Simulation summary

[DFT (PBEsol)] (100)-oriented Co3Ga2Ge2 surface in Immm, 3.9 Å film: work function φ = 4.82 eV
[vdW-DF-C09] WAlO4 in Cmmm, potassium-for-tungsten substitution, 1 in 4: DOS within ~0.4 eV of E_F = 0.059 states/eV per atom
[r2SCAN meta-GGA] Rb2NbCl6 in Fm-3m, iodine-for-chlorine substitution, 1 in 24: substitutional energy = 1.19 eV
[DFT (PBEsol)] TiIr2Al8 in Immm, Au substituting for Ir, 1 in 6: DOS within ~0.4 eV of E_F = 0.261 states/eV per atom